DFT results

Compound  Space group  Theory  Remark  Excess enthalpy over a mechanical mixture of Immm Sc₃In₂N₅ and Immm Sc₃Al₂N₅ [meV/atom]
Sc₃AlInN₅  Imm2  PW91  doubtful: it includes the strain energy of another functional's geometry  10.73